Calculated properties

When NbSbF (R3m) is calculated with optB88-vdW, the density of states N(E) averaged over approximately EF ± 0.2 eV is 0.457 states/eV per atom and the average Fermi velocity is 4.813 10⁵ m/s.

When In2Ag (R3m, rhombohedral) (at 2 GPa) is calculated with PBE+D3(BJ)+SOC, the density of states N(E) averaged over approximately EF ± 0.2 eV is 0.387 states/eV per atom.